Calculated properties

cubic C10Eu in Im-3; DFT-r2SCAN; states at the Fermi level: 0.049 per eV per atom
Er3InN in Pm-3m; DFT-r2SCAN; states at the Fermi level: 0.36 per eV per atom
tetragonal Bi5Ca8P in I-4; r2SCAN+rVV10; states at the Fermi level: 0.60 per eV per atom
La3RuPd in P-1; DFT-r2SCAN; states at the Fermi level: 0.78 per eV per atom
PtCd2Ga in P63/mmc; DFT-r2SCAN; states at the Fermi level: 0.18 per eV per atom
Ba6Se3SBr2 in C2/m; r2SCAN+rVV10; states at the Fermi level: 0.33 per eV per atom
hexagonal LaMg6Y2 in P6/mmm; DFT-r2SCAN; states at the Fermi level: 0.78 per eV per atom
CrRu3 in Imm2; DFT-r2SCAN; states at the Fermi level: 0.80 per eV per atom